First-principles data

compound; space group; case; functional; result
indium sulfide (In2S3); Pbcn, #60; -; a learned potential, on slabs that it relaxed and DFT didn't; "Wulff-averaged surface energy from slabs optimized by a machine learning interatomic potential without DFT relaxation 0.60 J/m^2; area fraction of the dominant facet family in the Wulff shape (MLIP-relaxed slabs, no DFT relaxation) 47 %; flatness of the equilibrium crystal shape from slabs relaxed with a machine-learning potential rather than DFT 1.14; elongation of the Wulff polyhedron based on surface slabs relaxed by a machine-learned force field instead of DFT 1.04; sphericity of the equilibrium crystal shape from slabs relaxed with a machine-learning potential rather than DFT 0.95"
LuAgSe2 (lutetium silver selenide); Pnma, #62; arsenic replacing selenium; r2SCAN, against HSE06's band edges; "donor energy level below the bottom of the conduction band 2.31 eV; acceptor level above the VBM 0.70 eV; distance of the deepest charge transition level from the closer band edge 0.70 eV; defect luminescence band maximum 1.59 eV; classical energy barrier to non-radiative capture at the defect 2.02 eV"
ZnHfTe (zinc hafnium telluride); P4/nmm, #129; -; r2SCAN+rVV10; bulk modulus K 90 GPa
Li3VO4; I-43m; -; r2SCAN+U; net magnetization 0.00 μB/atom
KSc5Hf2Se12 (potassium scandium hafnium selenide); C2/m, #12; -; r2SCAN+rVV10; V/N 26.8 Å³ per atom
Zr6Pb3C4 (zirconium lead carbide); P-6m2, #187; -; DFT (PBEsol); bulk modulus K 116 GPa
lead aluminate (PbAl2O4); Ama2, #40; -; r2SCAN meta-GGA; calculated direct band gap 4.23 eV
Ti3W intermetallic; P2_1/m, #11; -; r2SCAN meta-GGA; "modulus of rigidity 47 GPa; Young modulus 127 GPa"
C6 La1 Si1; P6/mmm, #191; (0001) slab; r2SCAN+D4; work function φ 3.37 eV
manganese metagermanate (MnGeO3); I4_1/a, #88; ion: Cu, by: interstitial, directions: 1; HSE06 (on a learned potential's structures, which DFT didn't relax again where its forces were small, with any size correction from that potential's own relaxations, and in HSE06's lattice); HSE06 diffusion barrier for interstitial copper along the most favourable path 0.6 eV
BaVO2(PO4); P21/c; (10-2) surface; r2SCAN meta-GGA; specific surface energy 0.48 J/m^2
Al4 As4 Te1 Zn1; Cmc2_1, #36; -; r2SCAN meta-GGA; ΔEf -0.58 eV per atom
zinc metavanadate (ZnV2O6); Cmce, #64; -; r2SCAN meta-GGA; ΔEf -2.33 eV per atom
Ti2Mo2Al intermetallic; R-3m, #166; -; r2SCAN meta-GGA; ΔEf -0.18 eV per atom
Se1 Si1 Te1; Cc, #9; -; r2SCAN+rVV10; net magnetization 0.00 μB/atom
B4 Hf2 N3 Sc3; R-3m, #166; -; r2SCAN meta-GGA; bulk modulus K 227 GPa
Hf3 N2 Sb1; P6_3/mmc, #194; -; r2SCAN meta-GGA; "modulus of rigidity 56 GPa; Young modulus 153 GPa"
Cd1 N2 Si1; Pna2_1, #33; (100) slab, against: water; HSE06, as a correction to r2SCAN+rVV10; "ionisation potential at the HSE06 level 6.04 eV; EA (HSE06) 3.04 eV"
MnSeO4; R-3; (0001) surface; HSE06, as a correction to r2SCAN+U+rVV10; "ionisation potential at the HSE06 level 9.68 eV; depth of the HSE06 conduction band edge below the vacuum level at the most stable surface 5.89 eV"
Ag1 C2 Ga1 O6; R-3, #148; -; G₀W₀@r2SCAN (with r2SCAN's spin-orbit coupling added); "calculated direct bandgap Eg,dir (G0W0 with SOC) 5.87 eV; calculated G0W0+SOC direct–fundamental gap difference 0.02 eV"
TlSr2OsMo2O12; C2/c; -; HSE06 hybrid DFT; calculated direct band gap 0.85 eV
N1 Sb1 Ti3; Pm-3m, #221; -; r2SCAN meta-GGA; "volumetric mass density 6.25 g/cm^3; atomization energy per atom 5.26 eV per atom; electronic DOS g(EF) 0.673 per eV per atom"
BaZnO2; P3121; -; r2SCAN meta-GGA; "modulus of rigidity 36 GPa; Young modulus 96 GPa"
TaNbS (tantalum niobium sulfide); P4/mmm, #123; -; r2SCAN meta-GGA; "volumetric mass density 9.67 g/cm^3; E_compound − E_competing phases 35 meV/atom; atomization energy per atom 6.52 eV per atom; electronic DOS g(EF) 0.57 per eV per atom"